cubic HfO2 (space group Fm-3m) by optB88-vdW (remark: doubtful: it includes the strain energy of another functional's geometry) -> ΔE relative to P21/c 78.81 meV per atom